Within DFT (r2SCAN), tetragonal Li2RbAsS4 (space group I-42m) is found to have an in-plane (ab) electron effective mass of 0.75 m0 and an electron effective mass along the c axis of 0.57 m0.
Within r2SCAN+rVV10, CaAg2(CO3)2 (space group P-3) is found to have an in-plane (ab) electron effective mass of 0.57 m0 and an electron effective mass along the c axis of 0.91 m0.
Within DFT (r2SCAN), Cu$_{2}$CdO$_{4}$ (space group I4$_{1}$/amd, #141) is found to have an in-plane (ab) electron effective mass of 1.0 m0 and an electron effective mass along the c axis of 45 m0.
Within DFT (r2SCAN), Sr$_{2}$CdRhO$_{6}$ (space group P2$_{1}$/c, #14) is found to have an electron effective mass along a direction 10° from [100] of 3.0 m0 and an effective electron mass at 10° to the ab-plane normal of 7.5 m0.
K6Mg2O5 (space group C2/m) was studied in DFT (r2SCAN), where its electron effective mass m$_{e}$* at 8° to [101] equals 0.42 m0, its electron effective mass m$_{e}$* at 9° to [10$\bar{1}$] equals 0.47 m0 and its electron effective mass along the b axis equals 0.50 m0.
Within r2SCAN+rVV10, Rb$_{2}$SrU$_{2}$S$_{7}$ (space group I4/mmm, #139) is found to have an in-plane (ab) electron effective mass of 4.7 m0.
Within r2SCAN+U+rVV10, KLiMnBr$_{6}$ (space group P312, #149) is found to have an in-plane (ab) electron effective mass of 6.7 m0 and an electron effective mass along the c axis of 4.2 m0.
Within r2SCAN+rVV10, TlBiMgBr$_{6}$ (space group P$\bar{3}$1c, #163) is found to have an in-plane (ab) electron effective mass of 0.85 m0 and an electron effective mass along the c axis of 1.1 m0.
Within DFT (r2SCAN), ThBrF$_{3}$ (space group Pnma, #62) is found to have an electron effective mass along the b axis of 3.3 m0, an electron effective mass along a of 6.4 m0 and an electron effective mass along the c axis of 17 m0.
Within r2SCAN+rVV10, RbLiTeI$_{6}$ (space group P312, #149) is found to have an in-plane (ab) electron effective mass of 1.7 m0 and an electron effective mass along the c axis of 0.96 m0.
Dy2CdGe4O12 (space group P-1) was studied in DFT (r2SCAN), where its electron effective mass m$_{e}$* at 15° to [1$\bar{1}$1] equals 0.40 m0, its electron effective mass m$_{e}$* at 20° to [10$\bar{1}$] equals 0.41 m0 and its electron effective mass m$_{e}$* at 15° to [110] equals 0.42 m0.
Within DFT (r2SCAN), Sc$_{2}$O$_{3}$ (space group Pna2$_{1}$, #33) is found to have an electron effective mass along a of 3.4 m0, an electron effective mass along the b axis of 15 m0 and an electron effective mass along the c axis of 16 m0.